DFT results

At the DFT-PBE level, La$_2$NP (R$\bar{3}$m) (ε$_{biax}$ = +0.5% in the (0001) plane) shows a lattice parameter a of 4.005 Å, a lattice parameter c of 19.85 Å, a calculated density of 5.832 g/cm^3, a mean nearest-neighbor separation of 2.791 Å, a distance from nitrogen to the closest atom in its first coordination shell of 2.735 Å and a maximum first-shell bond length around nitrogen of 2.735 Å.

At the PBE+U level, HfCoLiO$_4$ (Imma) shows a lattice parameter a of 5.850 Å, a length of lattice vector b of 6.332 Å and a lattice parameter c of 8.283 Å.

According to rev-vdW-DF2, CdSiAsCl (P3m1) (pressurized to 4 GPa) has a lattice parameter a of 4.026 Å, a lattice parameter c of 13.35 Å, a calculated density of 4.446 g/cm^3, a mean nearest-neighbor separation of 2.478 Å, a distance from chlorine to the closest atom in its first coordination shell of 2.329 Å and a maximum first-shell bond length around chlorine of 2.711 Å.

At the DFT-PBE level, ceria (CeO2) (Fm-3m) (+3% uniaxial strain along [111]) shows a lattice parameter a of 5.482 Å, a calculated density of 6.947 g/cm^3, a mean nearest-neighbor separation of 2.353 Å, a distance from oxygen to the closest atom in its first coordination shell of 2.353 Å, a maximum first-shell bond length around oxygen of 2.435 Å and a mean transverse normal strain of -1.026 %. Experimentally, unstrained CeO2 (Fm-3m) has a density of 7.13 g/cm³ (298 K). Experimentally, unstrained CeO2 (cerianite (fluorite type), Fm-3m) has a = 5.42 Å (approximate value).

According to DFT (LDA), ordered Ta$_{1.5}$Nb$_{0.5}$O$_5$ (Pm) has a lattice parameter a of 3.851 Å, a length of lattice vector b of 3.807 Å, a lattice parameter c of 12.90 Å, a calculated density of 6.989 g/cm^3, a mean nearest-neighbor separation of 1.895 Å and a β angle of the conventional unit cell of 90.09 degrees.

According to DFT-PBEsol, ordered Sn$_{0.2}$Ge$_{0.4}$Si$_{0.4}$ (Cm) (ε$_{biax}$ = -1% in the (100) plane) has a lattice parameter a of 13.45 Å, a length of lattice vector b of 4.022 Å, a lattice parameter c of 9.860 Å, a calculated density of 4.545 g/cm^3, a mean nearest-neighbor separation of 2.422 Å and a distance from germanium to the closest atom in its first coordination shell of 2.406 Å.

According to DFT-PBE, B$_5$N$_2$P$_3$ (Imm2) has a lattice parameter a of 2.972 Å, a length of lattice vector b of 14.80 Å, a lattice parameter c of 4.218 Å, a calculated density of 3.134 g/cm^3, a mean nearest-neighbor separation of 1.720 Å and a distance from boron to the closest atom in its first coordination shell of 1.590 Å.

At the PBE+U level, VLi$_7$O$_6$ (R3) shows a lattice parameter a of 5.507 Å and a lattice parameter c of 14.15 Å.

At the DFT-PBEsol level, Zn$_4$CuMn$_3$ (Cmmm) shows a lattice parameter a of 6.925 Å, a length of lattice vector b of 7.694 Å, a lattice parameter c of 3.792 Å, a calculated density of 8.053 g/cm^3 and a mean nearest-neighbor separation of 2.562 Å.

According to DFT-PBE, MgNa$_2$C$_2$O$_6$ (R$\bar{3}$) (pressurized to 5 GPa) has a lattice parameter a of 4.917 Å, a lattice parameter c of 16.01 Å, a calculated density of 2.828 g/cm^3, a mean nearest-neighbor separation of 1.547 Å, a distance from sodium to the closest atom in its first coordination shell of 2.296 Å and a maximum first-shell bond length around sodium of 2.296 Å. Experimentally, MgNa2C2O6 (R-3) at ambient pressure has a density of 2.729 g/cm³ (288 K). Experimentally, MgNa2C2O6 (eitelite, R-3) at ambient pressure has a = 4.942, c = 16.406 Å.

At the DFT (r2SCAN) level, Mo$_3$HfN$_4$ (P2/m) shows a lattice parameter a of 4.985 Å, a length of lattice vector b of 2.922 Å, a lattice parameter c of 5.725 Å, a calculated density of 10.40 g/cm^3, a mean nearest-neighbor separation of 2.191 Å and a β angle of the conventional unit cell of 90.30 degrees.

At the DFT (r2SCAN) level, AlCuRuNb (Pmmm) shows a lattice parameter a of 3.097 Å, a length of lattice vector b of 4.249 Å, a lattice parameter c of 4.402 Å, a calculated density of 8.155 g/cm^3, a mean nearest-neighbor separation of 2.629 Å and a distance from aluminum to the closest atom in its first coordination shell of 2.629 Å.